First-principles data

Calculations on ZnSb2 [P2_1/c] with r²SCAN yield a net magnetic moment μ of 0.0 μB per atom.
Calculations on Sc4Nb5C4N5 [P-3m1] with GGA-PBEsol yield a net magnetic moment μ of 0.0 μB per atom.
With r²SCAN+rVV10, we obtain for ScAsSe2S [P2_1/m] a net magnetic moment μ of 0.0 μB per atom.
With r²SCAN, we obtain for FeAl3N4 [P63mc] a net magnetic moment μ of 0.0 μB per atom.
Calculations on BaAu2O2 [I4_1/amd] with r²SCAN yield a net magnetic moment μ of 0.0 μB per atom.
Calculations on Li2CuSb [F-43m] with HSEsol yield a net magnetic moment μ of 0.0 μB per atom.
Calculations on BaSrTh2V4O12 [Pm] with r²SCAN yield a net magnetic moment μ of 0.0 μB per atom.
With r²SCAN, we obtain for BeCO3 [R-3c] a net magnetic moment μ of 0.0 μB per atom.
With r²SCAN+rVV10, we obtain for Tl2MgGeSe4 [C2/c] a net magnetic moment μ of 0.0 μB per atom.
Calculations on La2CuGe3 [P-6m2] with r²SCAN yield a net magnetic moment μ of 0.0 μB per atom.
With r²SCAN, we obtain for MgZr3Ni8 [R3m] a net magnetic moment μ of 0.0 μB per atom.
Calculations on ScTiN2 [Fd-3m] with r²SCAN yield a net magnetic moment μ of 0.0 μB per atom.